DFT results

rutile TiO2 (P42/mnm), interstitial Ar by r2SCAN with HSE06 band edges (remark: further charges may be stable) => (2+/0) thermodynamic transition level above the valence band edge 1.88 eV, (2+/0) thermodynamic transition level below the conduction band edge 1.50 eV